formula	symmetry	functional	remark	result
TaN(101̄1) [P6̄m2] on a CdSiAs₂(110) [I4̄2d] substrate	-	r2SCAN+rVV10 with HSE06 band edges	this method failed a lab check: a barrier's change between two metals on one substrate	n-SBH 0.839 eV; p-SBH 0.615 eV
film of Ti₂AlN(0001) [P6₃/mmc] on ThO₂(111) [Fm3̄m]	-	r2SCAN+rVV10	this method failed a lab check: work of separation	ideal work of separation 1.94 J/m2
Cu(100) [Fm3̄m] on a Sr₄As₂O(001) [I4/mmm] substrate	-	r2SCAN+rVV10 with HSE06 band edges	this method failed a lab check: a barrier's change between two metals on one substrate	n-SBH 0.568 eV; p-SBH 1.18 eV
film of In(101) [I4/mmm] on FeP₂(001) [Pnnm]	-	r2SCAN+rVV10	-	d_min (film–substrate) 2.66 angstrom; dipole potential step across the interface -0.928 eV
film of Be(101̄0) [P6₃/mmc] on NaN₃(011̄2) [R3̄m]	-	r2SCAN+rVV10	-	d_min (film–substrate) 1.83 angstrom; dipole potential step across the interface 1.99 eV
NaMgAs(001) [P4/nmm] on MoTe₂(0001) [P6₃/mmc], fit 2	-	r2SCAN+rVV10 with HSE06 band edges	-	valence band offset ΔE_v (positive if lower in MoTe₂) 0.810 eV; conduction band offset ΔE_c (positive if lower in MoTe₂) 1.36 eV
film of Al₅C₃N(0001) [P6₃/mmc] on GeTe(111) [Fm3̄m], fit 2	-	r2SCAN+rVV10	-	ideal work of separation 0.484 J/m2; d_min (film–substrate) 2.71 angstrom; dipole potential step across the interface -0.642 eV
I-42d AgGaS2(101) on P-4m2 InGaAs2(001) [zincblende (100)]	-	r2SCAN+rVV10 with HSE06 band edges	-	valence band offset ΔE_v (positive if lower in InGaAs₂) -1.27 eV; conduction band offset ΔE_c (positive if lower in InGaAs₂) 0.442 eV
Pd(111)–PbF₂(111) interface	-	r2SCAN+rVV10	this method failed a lab check: a work of adhesion's change between two substrates	ideal work of separation 0.840 J/m2; interfacial work of adhesion (bounded above by 2γ of the metal) 0.844 J/m2; equilibrium contact angle 124 deg
Si₁₋ₓGeₓ (x = 0.0625)/Si₁₋ₓGeₓ (x = 0.6875) heterojunction, pseudomorphic on Si(001)	-	HSE06 + spin-orbit coupling	-	conduction band offset ΔE_c (positive if lower in Si₀.₉₃₇₅Ge₀.₀₆₂₅) 0.229 eV; valence band offset ΔE_v (positive if lower in Si₀.₃₁₂₅Ge₀.₆₈₇₅) -0.651 eV; calculated band gap E_g of Si₀.₉₃₇₅Ge₀.₀₆₂₅ 1.07 eV; calculated band gap E_g of Si₀.₃₁₂₅Ge₀.₆₈₇₅ 0.651 eV
BN(0001) [P6₃/mmc] on PbSe(100) [Fm3̄m], fit 4	-	r2SCAN+rVV10 with HSE06 band edges	-	valence band offset ΔE_v (positive if lower in PbSe) -2.67 eV; conduction band offset ΔE_c (positive if lower in PbSe) 2.53 eV
cubic intermetallic WAl	Pm3̄m, #221	r2SCAN meta-GGA	-	ΔE_f 0.4 eV/atom
SrFI/WSe₂ van der Waals heterostructure	-	r2SCAN+rVV10 with HSE06 band edges	this method failed a lab check: barrier for holes	valence band offset ΔE_v (positive if lower in SrFI) 1.97 eV
P6/mmm YB2(10-11) on P63/mmc Na3As(0001)	-	r2SCAN+rVV10 with HSE06 band edges	this method failed a lab check: a barrier's change between two metals on one substrate	n-SBH -0.454 eV; p-SBH 1.17 eV
Ta on AlAs(001)	-	r2SCAN with HSE06 band edges	this method failed a lab check: a barrier's change between two contacts on one III–V crystal; this method failed a lab check: a barrier's change between two nitrides or other such compounds on Si or Ge	n-SBH 0.793 eV; p-SBH 1.20 eV
HfGe₂/GaSb(110) interface	-	r2SCAN with HSE06 band edges	this method failed a lab check: a barrier's change between two contacts on one III–V crystal; this method failed a lab check: a barrier's change between two nitrides or other such compounds on Si or Ge	n-SBH 0.364 eV; p-SBH 0.174 eV